S-for-anion substituted Pca21 Hf₀.₅Zr₀.₅O₂, 1.56% of the anion sites, zero stress, one Hf₁₆Zr₁₆O₆₃S SQS supercell, best unconstrained minimum-energy path found for switching 32 f.u. | DFT (LDA) (remark: not checked against measurements) | switching barrier 44.5 meV per formula unit
wurtzite ZnS with 16.7% Cd on the cation sublattice, fully relaxed, one Zn₄₀Cd₈S₄₈ SQS, uniform switching through the layered hexagonal (P6_3/mmc) structure | DFT (LDA) (remark: not checked against measurements) | switching barrier 332.4 meV per formula unit | energy of the reversed state relative to the start, with the dopants left in place 0.1 meV per formula unit | spontaneous polarization (half the charge switched along c) 64.0 μC/cm²